Simulation summary

- LaCu9Zn3 [C2/m]: r2SCAN EFG Vzz (La) -3.16 ×10²¹ V/m², (Vxx − Vyy)/Vzz at the La site 0.83, La quadrupolar coupling constant CQ (absolute value) 15.7 MHz, La NQR frequency ν_NQR (highest line) 3.12 MHz
- Au3Ga [Imm2]: r2SCAN first-neighbor distance r(Au–Ga) 2.63 Å